First-principles data

WFe2Pt9 in No. 123 by r2SCAN → nearest-neighbour Fe–Pt distance 2.69 Å, distance between nearest platinum atoms 2.75 Å, nearest-neighbour W–Pt distance 2.75 Å